## Al₃Li (Pm3̄m)
r2SCAN results
remark: not checked against measurements
Schottky defect formation energy per formula unit, non-interacting defects: 3.39 eV
antisite pair formation energy (non-interacting defects): 0.55 eV
Al Frenkel defect formation energy per pair, non-interacting limit: 3.39 eV
Li Frenkel defect formation energy per pair, non-interacting limit: 2.74 eV

## the reaction NH2NH* → NHNH* + H* on N/Ti-terminated TiN(100)
harmonic transition-state theory on rev-vdW-DF2 results
remark: this method missed its lab check on barriers
log₁₀ of the forward rate constant kf (s⁻¹) at 200 °C: 2.6
log₁₀ of the forward rate constant kf (s⁻¹) at 300 °C: 4.4
log₁₀ of the forward rate constant kf (s⁻¹) at 400 °C: 5.6
300 °C reverse rate constant per site at unit coverages, log10(k/s⁻¹): 7.6

## HfZrO₄ (Cmmm), Cr in an interstitial position
r²SCAN with HSE06 band edges results
remark: a lower state may be missing; less sure for a partly filled d or f shell; an unsure finite-size correction; the carriers may be the host's own; a charge may not be stable; the host's gap may be too narrow
(4+/5+) charge transition level above the VBM: 0.35 eV
(4+/5+) charge transition level below the CBM: 4.94 eV

## reaction Co(tmeda)Cl2* → CoCl2* + tmeda* on Co(0001), tmeda: tetramethylethylenediamine
harmonic transition-state theory on RPBE//rev-vdW-DF2 results
remark: a lower path, on which other bonds change too, may exist; the barrier may be far too high, as the path may not begin at the reactant's lowest pose; it probably has a faster way to split; only an estimate, as no saddle converged
300 °C reverse rate constant per site at unit coverages, log10(k/s⁻¹): -1.1
reactive sticking coefficient at 300 °C (log10): -20.3

## bare Rh(111) surface, surface Rh atom (bonded to 9 Rh, and to P and Cl of the adsorbate; 0.2 Å above the adsorbate-free surface's top heavy atom) beside reacted PCl3 (split into P (on Rh) and 3 × Cl (on Rh)), adsorbate coverage of 1.01 per nm²
PBEsol ΔSCF on r²SCAN+rVV10 geometries results
remark: its lab check passed, but had no case like this; other products may be lower
Rh 3d5/2 BE (vs. EF, one-point calibration to experiment): 306.97 eV
Rh 3d5/2 binding energy shift relative to the substrate peak: -0.25 eV

## hydroxylated monoclinic HfO₂(1̄11) surface (2.3 terminal OH/nm², 2.3 bridging OH/nm²), F atom (in F4HMoO; bonded to Mo, and to Hf of the surface; one of 2 alike) of the adsorbed product of the step O-MoF5* + H2O → O-MoF4(OH)* + HF (earlier: MoF6 binds at O-H and loses F as HF), adsorbate coverage of 0.76 per nm²
r²SCAN on r²SCAN+rVV10 geometries results
remark: the product may have lower forms
atoms-in-molecules (AIM) charge on F in the ground state: -0.73 e
Bader charge of F with the core hole (hole charge included): -0.03 e
change in adsorbate Bader electron population from the ground state to the core-hole state (overestimates electron transfer): 0.22
CLS_max − CLS_min for F 1s over like atoms (initial state): 0.13 eV

## Si₃Ge (space group P-4m2) with 4.17% of the Si atoms replaced by As (1.5×10²¹ cm⁻³), ordered alloy, periodic array of neutral dopants, site beside 2 Si and 2 Ge, at the undoped r2SCAN lattice, site symmetry mm2, no spin-orbit coupling
LAK on r²SCAN geometries results
remark: the same calculation in HSE06 missed its lab check; another form is close in energy, and other methods may prefer it
computed Eg(doped) − Eg(undoped), taken between host-like band edges: 0.024 eV

## pristine Cu(111), reaction SiMe3Cl → SiMe3* + Cl* (SiMe3Cl = chlorotrimethylsilane), in-plane cell area 0.88 nm², pressure of the gas 10 Pa
transition-state theory on optB88-vdW//r²SCAN+rVV10 results
remark: r2SCAN+rVV10 missed its lab check on sticking probabilities; the product can fall back, so it assumes a further step that takes 1 s
log10(net TOF / s⁻¹) at 150 °C, without competing reactions: -6.4
log10(net TOF / s⁻¹) at 250 °C, without competing reactions: -6.7
log10(net TOF / s⁻¹) at 350 °C, without competing reactions: -7.6
log10(net TOF / s⁻¹) at 450 °C, without competing reactions: -8.1

## SrHg₂In₂ (I4/mmm), r2SCAN-optimized geometry
HSE06 results
average Fermi velocity: 10.8 ×10⁵ m/s

## initially bare α-MoO3(010), after adsorbing 5.4 HF per nm², 1.29 nm² cell
r²SCAN+rVV10 results
remark: a rebuilt layer, which a real surface needn't reach; the slab may be too thin
HOMO level of the slab's upper half relative to vacuum: -8.30 eV
E_LUMO − E_vac for the upper half of the slab: -5.98 eV

## wurtzite GaN with Lu replacing Ga at the 180° domain wall on (213̄0), stepped IDB* (a kink each 2½ cells), propagating through movement of those kinks, net defect charge 0, one defect in each 87 Å² of wall
r²SCAN on r²SCAN+rVV10 geometries results
remark: not checked against measurements
activation energy of the single wall step that crosses the defect, taken in the easier direction: 0.894 eV
domain-wall step barrier through the defect, harder direction: 0.905 eV
overall energy barrier for the domain wall to pass the defect, easier direction: 1.226 eV
overall activation energy for the domain wall to cross the defect, harder direction: 1.290 eV
domain-wall motion barrier without the defect, for the same wall area: 1.135 eV

## gas-phase reaction TiCp(OMe)3 + NH3 → Ti(NH2)(OMe)3 + CpH
PBE0-D3(BJ) results
imaginary frequency of the transition state (absolute value): 1132 cm^-1
N-H distance of the breaking bond at the TS: 1.386 Å
Ti-C distance of the breaking bond at the TS: 3.880 Å
TS C-H bond distance (bond being made): 1.355 Å
TS Ti-N bond distance (bond being made): 2.012 Å

## gaseous SbF3, name: antimony trifluoride
ωB97X-D3(BJ) results
harmonic frequency 1 of 6 (lowest to highest): 200 cm^-1
harmonic frequency 2 of 6 (lowest to highest): 204 cm^-1
harmonic frequency 3 of 6 (lowest to highest): 249 cm^-1
harmonic frequency 4 of 6 (lowest to highest): 646 cm^-1
harmonic frequency 5 of 6 (lowest to highest): 647 cm^-1
harmonic frequency 6 of 6 (lowest to highest): 676 cm^-1

## Si(111), with one H on each top Si atom, etch step Cl2(g) → Cl (on a further Si) + Cl (on a further Si), with the surface's Si-Si and Si-Si parted (the first reaction of Cl2 near the Ge-Si back bond of (*Si)GeCl3), 1.15 nm² cell
transition-state theory on rev-vdW-DF2//r²SCAN+rVV10 results
remark: r2SCAN+rVV10 missed its lab check on barriers; another bond may react more easily
log10 of the pseudo-first-order rate constant in s⁻¹ per free site, from the gas at 1 Torr and 25 °C: -3.1
log10 of the pseudo-first-order rate constant in s⁻¹ per free site, from the gas at 1 Torr and 250 °C: -0.8
log10 of the pseudo-first-order rate constant in s⁻¹ per free site, from the gas at 1 Torr and 600 °C: 0.6
log10 of the unimolecular rate constant in s⁻¹ at 25 °C, adsorbed state to transition state: 2.8
log10 of the unimolecular rate constant in s⁻¹ at 250 °C, adsorbed state to transition state: 6.7
log10 of the unimolecular rate constant in s⁻¹ at 600 °C, adsorbed state to transition state: 8.7

## bixbyite In2O3 (Ia-3), Fe on In's site, charge +1, spin 2, on the In site with 6 O at a mean 2.19 Å, about C2 symmetry, nucleus: In with 6 O at 2.16 to 2.32 Å, 3.81 Å from the atom with the most spin, mean of 2 alike
PBEsol on HSE06 geometries results
NQCC of ¹¹⁵In: 178 MHz
net unpaired spin inside the atomic Voronoi polyhedron: 0.003 electrons

## amorphous InGaZnO₄ with 6.9 OH/nm², reaction O-Ga(NMe2)2* + H2O → O-Ga(NMe2)(OH)* + HNMe2 (co-reactant's ligand exchange; following O-H* + Ga(NMe2)3 → O-Ga(NMe2)2* + HNMe2; the grafted Ga is bonded to one O and one OH of the surface), 1.16 nm² supercell
r²SCAN+rVV10 results
remark: not checked against measurements; one patch of a glass that a learned potential made
reactant adsorption energy (negative if bound): -0.68 eV
reaction energy after desorption of the gaseous product, relative to the separated reactants: -0.39 eV
reaction energy to the adsorbed product state, referenced to the separated reactants, before desorption: -0.52 eV
desorption energy of the gaseous product: 0.14 eV